With DD-r²SCAN, we obtain for a Ni_Si center in 4H-CSi in P63mc, No. 186 (minimum-energy configuration at every charge state) (remark: not checked against measurements) a lowest principal value of the elastic dipole (positive if it expands the crystal) (charge -1, Fermi level at the valence band top) of 3.0 eV, a middle principal value of the elastic dipole (positive if it expands the crystal) (charge -1, Fermi level at the valence band top) of 3.0 eV and a highest principal value of the elastic dipole (positive if it expands the crystal) (charge -1, Fermi level at the valence band top) of 7.5 eV.
Calculations on a Si_N center in w-AlN (minimum-energy configuration at every charge state) with r2SCAN (remark: not checked against measurements) yield a lowest principal value of the elastic dipole (positive if it expands the crystal) (charge -1, Fermi level at the valence band top) of 18.2 eV, a middle principal value of the elastic dipole (positive if it expands the crystal) (charge -1, Fermi level at the valence band top) of 30.5 eV and a highest principal value of the elastic dipole (positive if it expands the crystal) (charge -1, Fermi level at the valence band top) of 30.5 eV.
Calculations on a Te_O center in monoclinic HfO2 (minimum-energy configuration at every charge state) with HSE06 (remark: not checked against measurements) yield a lowest principal value of the elastic dipole (positive if it expands the crystal) (charge +2, Fermi level at the valence band top) of 14.8 eV, a middle principal value of the elastic dipole (positive if it expands the crystal) (charge +2, Fermi level at the valence band top) of 21.1 eV and a highest principal value of the elastic dipole (positive if it expands the crystal) (charge +2, Fermi level at the valence band top) of 30.9 eV.
With HSE06, we obtain for Mg on Al's site in alpha-Al2O3 in R-3c (in its lowest form at each charge) (remark: the supercell may bias an open shell's anisotropy; not checked against measurements) a lowest principal value of the elastic dipole (positive if it expands the crystal) (charge +1, Fermi level at the valence band top) of 7.9 eV, a middle principal value of the elastic dipole (positive if it expands the crystal) (charge +1, Fermi level at the valence band top) of 9.6 eV and a highest principal value of the elastic dipole (positive if it expands the crystal) (charge +1, Fermi level at the valence band top) of 16.4 eV.
Calculations on interstitial Ir in wurtzite GaN in P63mc (in its lowest form at each charge) with HSE06 (remark: not checked against measurements) yield a lowest principal value of the elastic dipole (positive if it expands the crystal) (charge +1, Fermi level at the valence band top) of 24.7 eV, a middle principal value of the elastic dipole (positive if it expands the crystal) (charge +1, Fermi level at the valence band top) of 25.8 eV and a highest principal value of the elastic dipole (positive if it expands the crystal) (charge +1, Fermi level at the valence band top) of 32.0 eV.